Computed values

compound, symmetry, case, method, remark, formation enthalpy [eV]
Ga₈Te₃Se₃S₂, Cm, "neutral gallium vacancy (site 5 of 8), 32-atom supercell, referenced to the pure elements", r2SCAN+D3(BJ), doubtful: it includes the strain energy of another functional's geometry, 2.22
TiHf₂NbO₈, P1, "neutral oxygen vacancy (site 3 of 4), 36-atom supercell, referenced to the pure elements", PBEsol, -, 5.67
Sr₄SbP₂, I4̄2d, "neutral antisite phosphorus on the antimony sublattice, 28-atom supercell, referenced to the pure elements", PBEsol, -, -0.19
PdAu2Cu4Sn5, P3m1, "neutral Sn-on-Cu antisite (site 1 of 4), 36-atom cell, from the pure elements", PET-MAD-S 1.6 (machine-learned potential), -, 1.20
Zr₃Nb₅C₄N₄, P1, "neutral nitrogen vacancy (site 1 of 4), 32-atom supercell, referenced to the pure elements", r2SCAN+SOC, doubtful: it includes the strain energy of another functional's geometry, 2.67
Nb₂Rh₃Ni₃, Pmmm, "neutral oxygen at an interstitial site, 32-atom supercell, referenced to the pure elements", r2SCAN+rVV10, -, 2.75
ordered In₀.₂₅Ga₀.₇₅Sb, R3m, "neutral antisite indium on the gallium sublattice (site 6 of 6), 48-atom supercell, referenced to the pure elements", LDA, doubtful: it includes the strain energy of another functional's geometry, 0.00
Bi₂FeAlO₆, R3̄, "neutral antisite iron on the bismuth sublattice, 40-atom supercell, referenced to the pure elements", PBEsol, not the ground state, 1.48